DFT-LDA predicts that Pt2NiCu9 (P4/mmm) (-3% (110) biaxial strain) has a V/N of 11.3 Å^3/atom. AM05 gives LiNiP2O7 (C2) an electronic DOS in a window of about ±0.4 eV centered on the Fermi energy of 0.318 states/eV per atom, a spin polarisation of the electronic states near the Fermi level of 6.24 % and a maximum atom-resolved spin moment of 0.795 μ_B. r2SCAN meta-GGA predicts that AgMn6VO12 (R-3) has a maximum atom-resolved spin moment of 3.820 μ_B. DFT (PBEsol) predicts that SrCaRu2O6 (I-42m) (at 12 GPa) has a magnetic moment of 0.25 μB/atom.